Computed values

- clean (100)-oriented TiN surface, reaction [I]* + Ru(EtCp)2 → EtCp* + [I]Ru(EtCp)* (Ru(EtCp)2 = bis(ethylcyclopentadienyl)ruthenium) at a full inhibitor layer of iodoethane (bound by EtI → C2H5* + I*; 1.7 per nm²), less one molecule per cell,, 1.78 nm² cell: r2SCAN+rVV10 reacting Ru-I distance at the transition state 3.47 Å, reacting C-Ti distance at the transition state 2.55 Å, reacting Ru-C distance at the transition state (shortest of 5) 2.25 Å, reacting Ru-C distance at the transition state (longest of 5) 2.96 Å